NaCdSb (Pnma, no. 62), (001)-plane biaxial strain: +0.8% by PBEsol -> maximum distance from Cd to its first-shell neighbors 2.968 angstrom, (001) out-of-plane strain -0.668 %
LiLaCdP2 (Pmmm, no. 47), pressurized to 5 GPa by PBEsol -> maximum distance from Cd to its first-shell neighbors 2.799 angstrom, relative volume variation -5.958 %
Hg3Cd3STe5 (Pmmm, no. 47), pressurized to 1.5 GPa by r2SCAN -> maximum distance from Cd to its first-shell neighbors 3.102 angstrom, relative volume variation -2.490 %
Cd3Ga2SnO8 (Cm, no. 8), (100)-plane biaxial strain: +1% by PBE -> maximum distance from Cd to its first-shell neighbors 2.736 angstrom, (100) out-of-plane strain -0.929 %
CdSnO2 (P21/m, no. 11), pressurized to 9 GPa by PBE+D3(BJ) -> maximum distance from Cd to its first-shell neighbors 2.320 angstrom, relative volume variation -11.62 %
CdZn3O4 (Pm, no. 6), (001)-plane biaxial strain: +3% by PBE -> maximum distance from Cd to its first-shell neighbors 2.247 angstrom, (001) out-of-plane strain -3.253 %
Cd2STe (Cm, no. 8), (010)-plane biaxial strain: +2% by r2SCAN -> maximum distance from Cd to its first-shell neighbors 2.878 angstrom, (010) out-of-plane strain -1.783 %
CdCo2O3 (C2/m, no. 12), (001)-plane biaxial strain: +1% by PBE -> maximum distance from Cd to its first-shell neighbors 2.385 angstrom, (001) out-of-plane strain -1.161 %
Cd3ZnTe4 (Cm, no. 8), (001)-plane biaxial strain: +1.5% by r2SCAN -> maximum distance from Cd to its first-shell neighbors 2.864 angstrom, (001) out-of-plane strain -1.599 %
CdHgSTe (P2, no. 3), (100)-plane biaxial strain: +3% by PBE -> maximum distance from Cd to its first-shell neighbors 2.668 angstrom, (100) out-of-plane strain -2.292 %
CdZnSn4O10 (Amm2, no. 38) by r2SCAN -> maximum distance from Cd to its first-shell neighbors 2.459 angstrom
MgCd3Se4 (Amm2, no. 38), under uniaxial strain of -3% in the [100] direction by PBE -> maximum distance from Cd to its first-shell neighbors 2.687 angstrom, average transverse strain 1.005 %